DFT results

At the DFT (r2SCAN) level, GaMo3S6 (gallium molybdenum sulfide) in Imm2, no. 44 shows a mean Ga Bader volume of 12.6 Å^3, a mean Mo Bader volume of 13.0 Å^3 and a mean S Bader volume of 21.5 Å^3.